r²SCAN+rVV10 predicts that Ac2MnVO6 (space group R-3, no. 148) has a magnetization M of 0.6 μB per atom. DFT (r2SCAN) predicts that beta-GaAlO3 has a D_calc of 4.89 g/cm³ and a cohesive energy (E_coh) of 5.69 eV per atom.